Compound  Space group  System  Theory  Result
MgAl2ZrO6  No. 164  -  DFT-PBEsol  hole effective mass (harmonic mean over directions) 1.979 m_e
HfNbN  No. 65  -  r2SCAN-L  density of states within about 0.2 eV of the Fermi energy 0.554 states/eV per atom
MnSe  No. 166  -  DFT (LDA)  net magnetic moment μ 0.0 μ_B/atom
Ti3C2Ge  P63/mmc  +0.8% biaxial strain in the (0001) plane  SevenNet-l3i5 (machine-learned potential)  V/N 13 Å³ per atom